Simulation summary

When monoclinic ordered Cd₀.₇₅Hg₀.₂₅Se₀.₂₅S₀.₇₅ (Pm, monoclinic) is calculated with PBE+D3 (remark: doubtful: it includes the strain energy of another functional's geometry), the enthalpy of mixing ΔH_mix from the Pm end members Cd₃HgSe₄ and Cd₃HgS₄ is 7.780 meV/atom.